Simulation summary

Q: What does r2SCAN meta-GGA give for the (130) surface plane of FeHf3N (Cmcm, orthorhombic)?
A: The work function Φ is 3.91 eV.